DFT results

RhRu₅ [C2/m, No. 12], (100) slab, slab thickness = 12.3 Å by r²SCAN+rVV10 → E_vac − E_F 5.18 eV
LaSn, (001) film, about 13 Å thick by HSEsol → E_vac − E_F 3.22 eV
Ca₂Sr₅ [C2/m, No. 12], (110) slab, slab thickness = 10.6 Å by rev-vdW-DF2 → E_vac − E_F 2.48 eV
B11 AuTi, (100) slab, slab thickness = 9.9 Å by r²SCAN+SOC → E_vac − E_F 3.75 eV